First-principles data

## one-electron reduction of aqueous [MoO2Cl2(OH)(H2O)]⁻ to [MoOCl2(OH)3]²⁻
ωB97M-V/SMD//B3LYP-D4 with 12 explicit outer waters results
remark: the method's mean absolute error on like measurements is 0.19 V
standard reduction potential vs. SHE: 0.15 V